Calculated properties

We ran r²SCAN on carbon trapped by the silicon vacancy in tetragonal WSi₂ [#139] (C next to 1 Si and 4 W) and found that its d_min(C-Si) is 2.09 angstrom, its d_min(C-W) is 2.33 angstrom and its distance from C to the nearest ideal Si lattice site (vacant) is 0.56 angstrom.